Calculated properties

We ran r²SCAN, with independent particles on Ca2MnGaO5 (Pnma) and found that its Im(ñ) of the film at 248 nm is 0.65 and its Re(ñ) of the film at 248 nm is 2.18.

We ran r²SCAN, with independent particles on Tl12Sb (Im-3) and found that its Im(ñ) of the film at 248 nm is 2.09 and its Re(ñ) of the film at 248 nm is 0.85.

When Ca2Sn3O8 (C2/m) is calculated with r²SCAN with the gap of HSE06, with independent particles, the Im(ñ) of the film at 248 nm is 0.09 and the Re(ñ) of the film at 248 nm is 2.12.

We ran r²SCAN with the gap of HSE06, with independent particles on Mg3IrO6 (R-3, rhombohedral) and found that its Im(ñ) of the film at 248 nm is 0.29 and its Re(ñ) of the film at 248 nm is 1.34.

When Sn3SbTe2 (Immm) is calculated with r²SCAN+rVV10, with independent particles, the Im(ñ) of the film at 248 nm is 1.65 and the Re(ñ) of the film at 248 nm is 0.76.

When SrHgSn (P63mc, hexagonal) is calculated with r²SCAN+rVV10, with independent particles, the Im(ñ) of the film at 248 nm is 2.20 and the Re(ñ) of the film at 248 nm is 1.21.

We ran r²SCAN+rVV10, with independent particles on Li2BaMg2Ge2 (R-3m, rhombohedral) and found that its Im(ñ) of the film at 248 nm is 2.64 and its Re(ñ) of the film at 248 nm is 1.24.

When CuNi9O10 (P-1, triclinic) is calculated with r²SCAN+U with the gap of HSE06, with independent particles, the Im(ñ) of the film at 248 nm is 0.12 and the Re(ñ) of the film at 248 nm is 2.73.

We ran r²SCAN, with independent particles on Zr8O3N2 (C2/m, monoclinic) and found that its Im(ñ) of the film at 248 nm is 1.80 and its Re(ñ) of the film at 248 nm is 1.96.

When double perovskite barium nickel tungstate is calculated with r²SCAN+U with the gap of HSE06, with independent particles, the Im(ñ) of the film at 248 nm is 0.35 and the Re(ñ) of the film at 248 nm is 3.16.

When Bi6VO12 (R-3, rhombohedral) is calculated with r²SCAN, with independent particles, the Im(ñ) of the film at 248 nm is 1.26 and the Re(ñ) of the film at 248 nm is 2.59.

When VAl (P4/mmm, tetragonal) is calculated with r²SCAN, with independent particles, the Im(ñ) of the film at 248 nm is 1.88 and the Re(ñ) of the film at 248 nm is 1.98.

We ran r²SCAN, with independent particles on Ta4FeGe (P4/nbm, tetragonal) and found that its Im(ñ) of the film at 248 nm is 2.26 and its Re(ñ) of the film at 248 nm is 2.55.

We ran r²SCAN+U with the gap of HSE06, with independent particles on CrTaO4 (chromium tantalate) (I41md, tetragonal) and found that its Im(ñ) of the film at 248 nm is 0.34 and its Re(ñ) of the film at 248 nm is 2.77.

When KSr2BiO5 (Immm, orthorhombic) is calculated with r²SCAN with the gap of HSE06, with independent particles, the Im(ñ) of the film at 248 nm is 0.40 and the Re(ñ) of the film at 248 nm is 1.85.

When Fe4Ti2O9 (P1, triclinic) is calculated with r²SCAN+U with the gap of HSE06, with independent particles, the Im(ñ) of the film at 248 nm is 1.00 and the Re(ñ) of the film at 248 nm is 2.56.

When K2NiF4-type Sr2CrO4 is calculated with r²SCAN, with independent particles, the Im(ñ) of the film at 248 nm is 0.65 and the Re(ñ) of the film at 248 nm is 1.86.

When double perovskite Ca2MnReO6 is calculated with r²SCAN with the gap of HSE06, with independent particles, the Im(ñ) of the film at 248 nm is 0.91 and the Re(ñ) of the film at 248 nm is 2.52.

When body-centered cubic vanadium is calculated with r²SCAN, with independent particles, the Im(ñ) of the film at 248 nm is 3.73 and the Re(ñ) of the film at 248 nm is 1.06.

We ran r²SCAN, with independent particles on MgZn2 (I41/amd, tetragonal) and found that its Im(ñ) of the film at 248 nm is 2.42 and its Re(ñ) of the film at 248 nm is 0.31.

We ran r²SCAN, with independent particles on Sr2Pd5Sb3 (Ibam, orthorhombic) and found that its Im(ñ) of the film at 248 nm is 1.59 and its Re(ñ) of the film at 248 nm is 1.84.

When Ba8Sb10O27 (R-3) is calculated with r²SCAN, with independent particles, the Im(ñ) of the film at 248 nm is 0.74 and the Re(ñ) of the film at 248 nm is 2.21.

When Ca3Au7Sn2Ge2 (Imm2) is calculated with r²SCAN, with independent particles, the Im(ñ) of the film at 248 nm is 1.90 and the Re(ñ) of the film at 248 nm is 1.43.

When Sc4S3 (Cmmm, orthorhombic) is calculated with r²SCAN, with independent particles, the Im(ñ) of the film at 248 nm is 1.17 and the Re(ñ) of the film at 248 nm is 2.05.

We ran r²SCAN, with independent particles on Ta6C3N (R3, rhombohedral) and found that its Im(ñ) of the film at 248 nm is 2.16 and its Re(ñ) of the film at 248 nm is 2.36.

When LiYSn (P-62m, hexagonal) is calculated with r²SCAN, with independent particles, the Im(ñ) of the film at 248 nm is 1.90 and the Re(ñ) of the film at 248 nm is 1.76.

When PdSn (P63/mmc, hexagonal) is calculated with r²SCAN, with independent particles, the Im(ñ) of the film at 248 nm is 2.04 and the Re(ñ) of the film at 248 nm is 1.50.

We ran r²SCAN, with independent particles on FeIr4 (I4/m) and found that its Im(ñ) of the film at 248 nm is 3.10 and its Re(ñ) of the film at 248 nm is 1.28.

We ran r²SCAN, with independent particles on Mn3Fe3Ga2 (P-6m2, hexagonal) and found that its Im(ñ) of the film at 248 nm is 1.95 and its Re(ñ) of the film at 248 nm is 1.86.

We ran r²SCAN, with independent particles on Sc5Ag4Si6 (Immm, orthorhombic) and found that its Im(ñ) of the film at 248 nm is 2.20 and its Re(ñ) of the film at 248 nm is 1.90.

We ran r²SCAN, with independent particles on Hf2PtCu (Fm-3m, cubic) and found that its Im(ñ) of the film at 248 nm is 2.20 and its Re(ñ) of the film at 248 nm is 2.54.

We ran r²SCAN with the gap of HSE06, with independent particles on Zn2MnTa2O8 (C2/c) and found that its Im(ñ) of the film at 248 nm is 0.37 and its Re(ñ) of the film at 248 nm is 2.24.